DFT results

At the DFT (PBEsol) level, Pb (Fm-3m) shows a bulk modulus of 48 GPa. Experiment gives Pb (Fm-3m) a bulk modulus of 43 GPa (fcc). According to PET-OMAD-S (machine-learned potential), NbIrPb (F4̄3m) has a bulk modulus of 169 GPa. At the rev-vdW-DF2 level, GaAsSiS (P3m1) shows a bulk modulus of 34 GPa. According to PET-MAD-S 1.6 (machine-learned potential), Ru₃PtGeSi₃ (P4mm) has a bulk modulus of 202 GPa. At the PET-OMAD-S (machine-learned potential) level, Hg₃Zn₄S₇ (I4̄m2) shows a bulk modulus of 68 GPa. According to MACE-MPA-0 (machine-learned potential), Cu₂CdPbTe₄ (I4̄2m) has a bulk modulus of 36 GPa. At the DFT (PBEsol) level, CaPtGeSi₂ (I4mm) shows a bulk modulus of 105 GPa. According to PET-OMat-S (machine-learned potential), Ga₄AlP₂As₃ (R3m) has a bulk modulus of 66 GPa. At the MACE-MPA-0+D3(BJ) (machine-learned potential) level, BaZnSbH (P3m1) shows a bulk modulus of 46 GPa. At the BEEF-vdW level, LaPdZnGe₂ (I4̄m2) shows a bulk modulus of 85 GPa. At the hybrid DFT (HSE06) level, Sc₂HfNbGe₂ (P4̄m2) shows a bulk modulus of 113 GPa. According to PET-OMAD-S (machine-learned potential), BaCaSi (Pnma) has a bulk modulus of 31 GPa.